Computed values

Y₈ZnC₄ [C2/m] / DFT-r2SCAN / distance between the nearest yttrium and carbon atoms: 2.46 angstrom / distance between the nearest yttrium and zinc atoms: 3.49 angstrom
Ag2AuAsTe4 [P2/m] / r²SCAN+rVV10 / distance between the nearest silver and tellurium atoms: 2.70 angstrom / distance between the nearest gold and tellurium atoms: 2.73 angstrom / distance between the nearest arsenic and tellurium atoms: 2.91 angstrom
Sr₂Pt₂Sb [Immm] / r²SCAN+rVV10 / first-neighbor distance r(Pt–Pt): 2.70 angstrom / distance between the nearest platinum and antimony atoms: 2.77 angstrom / distance between the nearest strontium and platinum atoms: 3.16 angstrom
Mg₄MoPt₁₅ [P4/mmm] / DFT-r2SCAN / distance between the nearest magnesium and platinum atoms: 2.75 angstrom / distance between the nearest molybdenum and platinum atoms: 2.75 angstrom / first-neighbor distance r(Pt–Pt): 2.75 angstrom
Y6CoAl2 [Imm2] / DFT-r2SCAN / distance between the nearest yttrium and cobalt atoms: 2.77 angstrom / first-neighbor distance r(Al–Al): 2.93 angstrom / distance between the nearest yttrium and aluminum atoms: 3.10 angstrom
RbLa₂CuS₄ [Cmcm] / r²SCAN+rVV10 / distance between the nearest copper and sulfur atoms: 2.33 angstrom / distance between the nearest lanthanum and sulfur atoms: 2.80 angstrom / distance between the nearest rubidium and sulfur atoms: 3.32 angstrom
CaPt₂GeSi [P4/nmm] / DFT-r2SCAN / distance between the nearest platinum and silicon atoms: 2.36 angstrom / distance between the nearest platinum and germanium atoms: 2.54 angstrom / distance between the nearest calcium and platinum atoms: 3.20 angstrom
Ag2As2Se5 [C2/m] / r²SCAN+rVV10 / distance between the nearest arsenic and selenium atoms: 2.40 angstrom / distance between the nearest silver and selenium atoms: 2.58 angstrom
Sc4Ir3Ga [P4/mmm] / DFT-r2SCAN / distance between the nearest scandium and iridium atoms: 2.79 angstrom / distance between the nearest scandium and gallium atoms: 2.82 angstrom
La₂RuIn₈ [P4/mmm] / DFT-r2SCAN / distance between the nearest ruthenium and indium atoms: 2.77 angstrom / first-neighbor distance r(In–In): 2.91 angstrom / distance between the nearest lanthanum and indium atoms: 3.33 angstrom
Hf3Zn5 [Cmcm] / DFT-r2SCAN / first-neighbor distance r(Zn–Zn): 2.53 angstrom / distance between the nearest hafnium and zinc atoms: 2.67 angstrom
ordered TiPtSn₀.₅Ge₀.₅ [Pm] / DFT-r2SCAN / distance between the nearest titanium and platinum atoms: 2.54 angstrom / distance between the nearest platinum and germanium atoms: 2.57 angstrom / distance between the nearest platinum and tin atoms: 2.64 angstrom
Rb₂UO₂F₄ [C2/m] / DFT-r2SCAN / distance between the nearest uranium and oxygen atoms: 1.81 angstrom / distance between the nearest uranium and fluorine atoms: 2.20 angstrom / distance between the nearest rubidium and fluorine atoms: 2.87 angstrom
Ag₂Au₃Zn₄ [C2/m] / DFT-r2SCAN / distance between the nearest gold and zinc atoms: 2.64 angstrom / distance between the nearest silver and zinc atoms: 2.71 angstrom
BaCo(SeO₄)₂ [R3̄] / r²SCAN+U / distance between the nearest selenium and oxygen atoms: 1.65 angstrom / distance between the nearest cobalt and oxygen atoms: 2.10 angstrom / distance between the nearest barium and oxygen atoms: 2.94 angstrom
BaCo₂B₂ [I4/mmm] / DFT-r2SCAN / distance between the nearest cobalt and boron atoms: 1.95 angstrom / distance between the nearest barium and boron atoms: 3.32 angstrom
Y₆Au₅Zn [Cmmm] / DFT-r2SCAN / distance between the nearest yttrium and gold atoms: 2.98 angstrom / distance between the nearest yttrium and zinc atoms: 3.11 angstrom
HfFe5B2 [Immm] / DFT-r2SCAN / distance between the nearest iron and boron atoms: 2.16 angstrom / distance between the nearest hafnium and boron atoms: 2.56 angstrom
Ag₄Al [P2₁3] / DFT-r2SCAN / distance between the nearest silver and aluminum atoms: 2.61 angstrom
Gd₂Ni₂Sn [Cmmm] / DFT-r2SCAN / first-neighbor distance r(Ni–Ni): 2.46 angstrom / distance between the nearest nickel and tin atoms: 2.76 angstrom / distance between the nearest gadolinium and nickel atoms: 2.85 angstrom
Mg₂NiGa [P6₃/mmc] / DFT-r2SCAN / distance between the nearest nickel and gallium atoms: 2.43 angstrom / distance between the nearest magnesium and nickel atoms: 2.81 angstrom
Hf₂CuZn [Amm2] / DFT-r2SCAN / distance between the nearest copper and zinc atoms: 2.51 angstrom / distance between the nearest hafnium and copper atoms: 2.78 angstrom / distance between the nearest hafnium and zinc atoms: 2.78 angstrom
C20H14F2 [P21/c] / r²SCAN+rVV10 / distance between the nearest carbon and hydrogen atoms: 1.08 angstrom / distance between the nearest carbon and fluorine atoms: 1.36 angstrom / first-neighbor distance r(C–C): 1.37 angstrom
La₄SiAsSe₂ [P2/m] / r²SCAN+rVV10 / distance between the nearest lanthanum and silicon atoms: 3.02 angstrom / distance between the nearest lanthanum and arsenic atoms: 3.05 angstrom / distance between the nearest lanthanum and selenium atoms: 3.11 angstrom